1. TcSbO2F8(001) slab (P21/c), terminated by a half layer of F over a half layer of F, O, F and TcF2, from the bulk band edges: r2SCAN+rVV10 ionization energy 10.4 eV